Computed values

With transition-state theory on ωB97M-V//r²SCAN+rVV10, we obtain for the reaction PH3(g) + H* → PH2* + H2(g) (exchange with a surface group; the two bonds swap partners) at a surface Ge atom next to Si on H-covered Si(001)-2×1 (2.36 nm² cell) (remark: not checked against measurements) a log10 of the rate of crossing the barrier in s⁻¹ (from the gas at 1 Torr, per free site, 400 °C) of -14.4, a log10 of the rate of crossing the barrier in s⁻¹ (from the gas at 1 Torr, per free site, 600 °C) of -10.3, a log10 of the rate of crossing the barrier in s⁻¹ (from the gas at 1 Torr, per free site, 800 °C) of -7.7, a log10 of the rate of crossing the barrier in s⁻¹ (from the gas at 1 Torr, per free site, 1000 °C) of -5.8, a log10 of the rate constant of crossing the barrier in s⁻¹ (from the adsorbed state, 400 °C) of -6.7 and a log10 of the rate constant of crossing the barrier in s⁻¹ (from the adsorbed state, 600 °C) of -2.4.
Calculations on LuAu₃ intermetallic in Pmmn (r2SCAN-optimized geometry with lattice parameters a < c < b) with r²SCAN + SOC yield a ballistic conductance per area (across the (001) plane) of 0.396 ×10¹⁵ S/m², a ballistic conductance per area (across the (100) plane) of 0.545 ×10¹⁵ S/m², a ballistic conductance per area (across the (010) plane) of 0.552 ×10¹⁵ S/m², a ballistic conductance per area (across the (110) plane) of 0.542 ×10¹⁵ S/m², a ballistic conductance per area (across the (101) plane) of 0.504 ×10¹⁵ S/m² and a ballistic conductance per area (across the (011) plane) of 0.503 ×10¹⁵ S/m².
Calculations on a C atom (in C4H10NSi; bonded to 2 H and C, and to 2 Ru of the surface) of reacted SiH3(NEt2) (split into C4H10NSi (on Ru) and 3 × H (on Ru)) on clean Ru(0001) (adsorbate coverage of 0.99 per nm²) with RPBE ΔSCF on r²SCAN+rVV10 geometries (remark: its lab check passed, but had no case like this; other products may be lower) yield a core-level C 1s binding energy (from the Fermi level, calibrated to one measured line) of 284.05 eV.
Calculations on hydrogen interstitial (H_i) in amorphous In-Zn oxide with In:Zn = 1:1 (sample #1, 162 atoms) with r²SCAN + transition-state theory (remark: a learned potential made the glass; the activation energy is too high, to judge by measurements) yield an activation energy of the defect's diffusivity (charge +1, 100 to 400 °C) of 1.08 eV and a log10 of the diffusivity's Arrhenius prefactor in cm²/s (charge +1, 100 to 400 °C) of -1.7.
Calculations on the gas-phase dissociative ionization e⁻ + InBr3(PMe3) → InBr2(PMe3) + Br⁺ + 2 e⁻ with B2GP-PLYP-D3(BJ)//ωB97X-D3(BJ) (remark: not checked against measurements) yield a thermochemical threshold energy at 0 K of 15.21 eV.
With rev-vdW-DF2, we obtain for isolated Nb atom on a suspended pristine 1H-NbS₂ monolayer (saddle-point geometry for through-sheet diffusion) a deformation energy of the sheet of 5.76 eV.
With HSE06 on r²SCAN geometries, we obtain for an O atom (neighbours Ga at 1.85 Å (which has 4 O), Zn at 1.98 Å (4 O), Zn at 2.05 Å (3 O), Zn at 2.13 Å (3 O); 3.21 Å from the defect) at an O vacancy (charge +1; the missing O was bonded to 1 Ga and 3 Zn; nearest metals Zn at 2.0 Å, Zn at 2.1 Å, Zn at 2.3 Å, Zn at 3.0 Å and Ga at 3.0 Å) in amorphous Ga-Zn oxide (Ga:Zn = 1:2) (remark: a learned potential made the glass; this form is never the stable one in HSE06) a net s spin on the atom (in its PAW sphere) of 0.005 electrons and a net p spin on the atom (in its PAW sphere) of 0.060 electrons.
With DFT (r2SCAN), we obtain for a Zn atom (bonded to 3 O and 1 H; to 4 O without the defect; 1.84 Å from the defect) at an O vacancy holding one H (charge -1; as H on metal; the missing O was bonded to 4 Zn; nearest metals Zn at 1.8 Å, Zn at 1.8 Å, Zn at 2.2 Å, Zn at 2.7 Å and Zn at 3.3 Å) in amorphous Ga-Zn-O with Ga:Zn = 1:5 (remark: such values missed their lab check; a learned potential made the glass; metals trap two of the electrons, and in HSE06 such forms are almost never as stable as charge +1) a quadrupole coupling C_Q of ⁶⁷Zn of 16.4 MHz and a field-gradient asymmetry η of 0.26.
With r²SCAN+rVV10, we obtain for ferroelectric orthorhombic (Pca2_1) ZrO₂(111) sandwiched between short-circuited Ni(111) electrodes (6 cation planes thick, fcc Ni strained to fit the film, abrupt single-domain model, polarization counted from cubic fluorite, planes counted from the interface that the polarization points away from) (remark: not checked against measurements) a density of states at the Fermi level in cation plane 1 of 0.037 per eV per cation, a density of states at the Fermi level in cation plane 2 of 0.0023 per eV per cation, a density of states at the Fermi level in cation plane 3 of 0.00016 per eV per cation, a density of states at the Fermi level in cation plane 4 of 0.00018 per eV per cation, a density of states at the Fermi level in cation plane 5 of 0.0030 per eV per cation and a density of states at the Fermi level in cation plane 6 of 0.063 per eV per cation.
With DFT (LDA), we obtain for wurtzite Al₀.₈₃Sc₀.₁₇N containing 12.5 at.% gadolinium relative to total cations (zero stress, one Al₃₄Sc₈Gd₆N₄₈ special quasirandom structure (SQS), single-domain) (remark: not checked against measurements) an elastic constant C11 of 282 GPa, an elastic constant C12 of 150 GPa, an elastic constant C13 of 130 GPa, an elastic constant C33 of 221 GPa and an elastic constant C44 of 89 GPa.
Calculations on the gas-phase reaction As(vinyl)3 → AsH(vinyl)2 + C2H2 with transition-state theory on ωB97M(2)//PBE0-D3(BJ) (remark: not checked against measurements) yield a log10 of the high-pressure rate constant in s⁻¹ (200 °C) of -25.6, a log10 of the high-pressure rate constant in s⁻¹ (300 °C) of -18.9 and a log10 of the high-pressure rate constant in s⁻¹ (400 °C) of -14.1.
With PBE0-D3(BJ)//ωB97X-D3(BJ), we obtain for gaseous RuS2 (name: ruthenium disulfide) (remark: a ground state's spin is unsure) an electronic energy of the quintet relative to the triplet of -0.01 eV.
With RPBE on rescaled PBEsol geometries, we obtain for an isolated 0.79 nm thick (0001) slab of cobalt metal in P6₃/mmc (thickness of 4 atomic planes) (remark: a lower magnetic state may have been missed) a largest atomic magnetic moment of 1.76 μB, a lowest atomic magnetic moment (negative if opposed to the largest) of 1.71 μB and a net sum of the atomic magnetic moments (per 4-atom cell) of 6.94 μB.
With harmonic free energies on RPBE//rev-vdW-DF2, we obtain for a layer of adsorbed N atoms on Ni/Si-terminated NiSi(010) (lattice parameters b < a < c) (surface cell area 1.16 nm²) (remark: not checked against measurements; rough, and ignores reactions) an equilibrium coverage (200 °C, under 10 Pa of N2) of 0.0 per nm², an equilibrium coverage (300 °C, under 10 Pa of N2) of 0.0 per nm² and an equilibrium coverage (400 °C, under 10 Pa of N2) of 0.0 per nm².
With DFT (r2SCAN), we obtain for an O atom (bonded to 2 In and 1 Zn; 3.02 Å from the defect) at an O vacancy holding two H (charge 0; as two H on metals; the missing O was bonded to 2 Ga and 1 Zn; nearest metals Ga at 1.9 Å, Zn at 2.1 Å, Ga at 2.2 Å, In at 3.4 Å and Ga at 3.7 Å) in low-density a-InGaZnO₄ (ρ = 5.24 g/cm³) (remark: such values missed their lab check; a learned potential made the glass) a quadrupole coupling C_Q of ¹⁷O of 3.27 MHz and a field-gradient asymmetry η of 0.70.
Calculations on Ge on the N site in wurtzite aluminium nitride in P6₃mc (charge +2, spin 3/2, about C3v symmetry, nucleus: Al with 4 N at 1.86 to 1.90 Å, 4.9 Å from the atom with the most spin, mean of 6 alike) with DD-PBE0 on HSE06 geometries yield a quadrupole coupling eQVzz/h of ²⁷Al of -3.79 MHz and a net spin on the atom (in its Voronoi cell) of 0.006 electrons.